Computed values

When the gas-phase dissociation VO(OEt)3⁺ → V(OEt)3 + O⁺ is calculated with ωB97M-V//ωB97X-D3(BJ) (remark: not checked against measurements), the dissociation energy at 0 K is 10.39 eV.